Calculated properties

Q: What does rev-vdW-DF2 give for the reaction Ru(dmpd)2* + O* → Ru(dmpd)* + CH3C(CH2)CHC(CH2)(CH3)O* on Ru(10-15) (dmpd: 2,4-dimethylpentadienyl) (remark: this method puts whole depositions too far uphill)?
A: The reaction energy at infinite separation of the adsorbed species is -0.48 eV.

Task: estimate the optB88-vdW//rev-vdW-DF2 result for CH2CH* dissociation into CH2* and CH* on the Al/Ni-terminated NiAl(110) surface (remark: not checked against measurements).
Answer: reaction energy at infinite separation of the adsorbed species 0.54 eV

Q: What does r2SCAN+rVV10 give for the reaction O-H* + SiH3Cl → O-SiH3* + HCl on amorphous SiO2 with 4.1 OH per nm² (1.45 nm² cell) (remark: not checked against measurements; one patch of a glass that a learned potential made; the reference surface relaxed to a lower form; the slab has a lower form)?
A: The reaction energy before product desorption, relative to the separated reactants is -0.53 eV, the energy of the separated products relative to the separated reactants is -0.09 eV and the gaseous product desorption energy is 0.43 eV.

Task: estimate the optB88-vdW//rev-vdW-DF2 result for the elementary step CHNH2* + * → CHNH* + H* on Ir(111) (remark: not checked against measurements).
Answer: reaction energy at infinite separation of the adsorbed species 0.06 eV

Task: estimate the rev-vdW-DF2//r2SCAN+rVV10 result for the reaction Ru(EtCp)2 → Ru(EtCp)* + EtCp* (Ru(EtCp)2 = bis(ethylcyclopentadienyl)ruthenium) on clean Cu(111) (0.88 nm² periodic slab model) (remark: not checked against measurements).
Answer: reaction energy before product desorption, relative to the separated reactants -0.23 eV

Q: What does optB88-vdW//rev-vdW-DF2 give for the reaction CH3N(CH2)CCHN(CH2)CH2* → CH3N(CH)CCHN(CH2)CH2* + H* on Ni-terminated δ-Ni2Si(100) (axes b < a < c) (remark: not checked against measurements)?
A: The reaction energy at infinite separation of the adsorbed species is 0.31 eV.

Q: What does ωB97M-V//r2SCAN+rVV10 give for the ligand transfer F* + Hhfac → hfac* + HF, which hands hfac to a top Mg atom (originally bonded to 5 F) on MgF2(110) surface (in-plane supercell area: 1.58 nm2) (remark: not checked against measurements; the product has a lower form)?
A: The net reaction energy including product desorption, relative to the separated reactants is 0.13 eV.

Q: What does RPBE//rev-vdW-DF2 give for the dissociation of adsorbed SiClF into adsorbed SiCl and F on the Co/Si-terminated CoSi(100) surface (remark: not checked against measurements)?
A: The reaction energy at infinite separation of the adsorbed species is 0.23 eV.

Task: estimate the RPBE//rev-vdW-DF2 result for Al(CH3)Cl2(ads) → AlCl2(ads) + CH3(ads) on γ-TiAl(110) with Al termination (remark: this method puts whole depositions too far uphill).
Answer: reaction energy at infinite separation of the adsorbed species 0.24 eV

Q: What does optB88-vdW//r2SCAN+rVV10 give for the reaction N-H* + Hf(NMe2)4 → N-Hf(NMe2)3* + HNMe2 (Hf(NMe2)4 = tetrakis(dimethylamido)hafnium) at a full inhibitor layer of butyltrihydroxysilane (bound by Si(nBu)(OH)3 + NH2* → SiC4H11O3* + NH3; 3.4 per nm²), less one molecule per cell, on amorphous Si3N4 surface with 4.3 NH2 nm⁻² and 4.3 NH nm⁻² (1.16 nm² periodic slab model) (remark: not checked against measurements; its edge-sharing tetrahedra may be unusually reactive; one patch of a glass that a learned potential made; the reference layer relaxed to a lower form; the separated products may be too high; the slab has a lower form)?
A: The energy of the separated products relative to the separated reactants is -0.33 eV.

Q: What does rev-vdW-DF2 give for the reaction HCOOH* → CHOH* + O* on Rh(111) (remark: not checked against measurements)?
A: The reaction energy at infinite separation of the adsorbed species is 0.19 eV.

Task: estimate the rev-vdW-DF2 on r2SCAN+rVV10 geometries result for the reaction Si-N + HF → Si-F + H-N of one molecule with one Si-N bond in amorphous Si2N2O (at one 1.76 Å bond picked for a low product, with the attacked Si bonded to 2 O and 2 N, and the leaving N to 3 Si at angles of 116° and 130° to the bond) (remark: the same calculation in r2SCAN+rVV10 missed its lab check on reaction energies; a learned potential made the glass; the molecule splits at another bond first; the attacked bond doesn't fully break).
Answer: net reaction energy E_rxn (reference: molecule in vacuum and empty glass matrix, negative values favorable) -1.26 eV